DFT results

We ran r2SCAN + spin-orbit coupling on Ti2Pt2GaSb in I-42d (remark: The undoped crystal's own electrons and holes change the coefficient by 10 μV/K or more up to 10¹⁸ per cm³ at 600 K and up to 10¹⁹ at 900 K, and the second set's often at heavier doping and lower temperature too. Those values hang on the gap, and on giving electrons and holes the same relaxation time. HSE06 gives these bands a gap of 1.34 eV) and found that its ni(600 K) is 9.1e+16 per cm³ and its ni(900 K) is 3.1e+18 per cm³.